{"compound": "Hf2GeSb", "space_group": "R3m", "system": "Ga at the Sb position (Ga(Sb)), 1 out of 13", "method": "r2SCAN meta-GGA", "electronic DOS in a window of about ±0.4 eV centered on the Fermi energy [states/eV per atom]": 0.503}